DFT results

r2SCAN predicts that trigonal As3GaIn2 (space group #156) (remark: doubtful: the gap is so narrow that the bands may be crossed or inverted) has a calculated smallest direct gap of 0.079 eV.